[r2SCAN+rVV10] D023 Al3Hf, (100) face, 10.0 Å thick layer: electronic DOS in a window of about ±0.2 eV centered on the Fermi energy = 0.373 states/eV per atom
[PBEsol] WTiSi4 in F222, (110) face, 8.1 Å thick layer: electronic DOS in a window of about ±0.2 eV centered on the Fermi energy = 0.509 states/eV per atom